Simulation summary

We ran PBEsol on random substitution of rhodium by antimony in rhodium [Fm-3m, #225] (12.0 per 100 lattice sites) and found that its smallest nearest-neighbour separation between antimony atoms is 2.85 Å, its minimum Sb–Rh nearest-neighbor distance is 2.55 Å and its smallest nearest-neighbour separation between rhodium atoms is 2.58 Å.